[r2SCAN+rVV10 with HSE06 band edges] F-43m GaSb(110) on Fm-3m Mg2Ge(110): valence offset (film less substrate) = 0.0397 eV, conduction offset (film less substrate) = 0.233 eV
[r2SCAN+rVV10 with HSE06 band edges] Fm-3m NaBr(100) on P63/mmc BN(0001), fit 2: valence offset (film less substrate) = -0.0831 eV, conduction offset (film less substrate) = -0.263 eV
[r2SCAN+rVV10 with HSE06 band edges] MgO(100) [Fm3̄m]/CuBSe₂(101) [I4̄2d], coincidence cell 2: valence offset (film less substrate) = -2.40 eV, conduction offset (film less substrate) = 1.95 eV
[r2SCAN+rVV10 with HSE06 band edges] Fm-3m NaBr(110) on Fddd Sc2Te3(001), fit 2: valence offset (film less substrate) = -3.24 eV, conduction offset (film less substrate) = 1.77 eV